First-principles data

At the DFT (r2SCAN) level, Cu2AgInTiSe4 in P-42m shows an electron effective mass of 0.79 m₀.

At the r2SCAN+rVV10 level, a neutral Ga-site vacancy in indium gallium aluminum nitride (InGa2Al2N5) in Imm2 (vs. pure elements, 30 atoms/cell) shows a formation enthalpy of 7.51 eV.

At the hybrid DFT (HSE06) level, lanthanum tantalum oxide (La6TaO12) in R-3 shows a density of states within about 0.4 eV of the Fermi energy of 0.722 states/eV per atom.

At the DFT (r2SCAN) level, a neutral Cl-site vacancy in ReOCl4 in I4 (30-atom host supercell) shows a calculated max. energy gap near EF of 0.765 eV and a calculated E_LUMO − E_HOMO of 0.765 eV.

At the r2SCAN+rVV10 level, a (100)-oriented surface of intermetallic Sc5Co in C2/m (15.2 Å thin film) shows a density of states within about 0.2 eV of the Fermi energy of 1.263 states/eV per atom.

According to r2SCAN+rVV10, the (110) surface of WTiO4 in Pmc21 (7.2 Å film) has an ionization energy of 4.77 eV.

According to PET-OMAD-S (machine-learned potential), a (11-20)-oriented surface of intermetallic ScAu2AgGa2 in P-3m1 (8.9 Å thin film) has a surface energy σ of 1.13 J m⁻².

At the DFT-PBEsol level, the (001) surface of AuAg2Sn4 in C2/m (11.0 Å film) shows a surface energy σ of 0.68 J m⁻².

At the DFT (r2SCAN) level, BaSrCa4P2Sb2 in I4mm shows a formation energy per atom of -1.21 eV atom⁻¹.

At the r2SCAN+SOC level, a Mo atom occupying a W lattice site (next to 12 V and 2 W) in intermetallic V13W3 in Amm2 (on 1 of 6 sublattice sites) shows a substitution energy E_sub of -0.14 eV.

According to PET-MAD-S 1.6 (machine-learned potential), intermetallic Ga6Sn in P4/nbm (remark: doubtful: it relaxed to a cell whose proportions differ from the given one's by over 8%) has a volume of 19.8 Å^3/atom.

According to rev-vdW-DF2, tetragonal copper cadmium germanium selenide has a calculated E_LUMO − E_HOMO of 0.000 eV.